Calculated properties

compound, theory, remark, Ea relative to separately adsorbed reactants [eV]
the reaction CH3NC(CH3)NCH2* + O* → CH3NC(CH3)NCH* + OH* on Ru(10-11), RPBE//rev-vdW-DF2, -, 1.31
MoHO2I* + H* -> MoO2I* + H2* on Mo (110), optB88-vdW//rev-vdW-DF2, "the same calculation in rev-vdW-DF2 missed its lab check; only an estimate, as no saddle converged", 1.31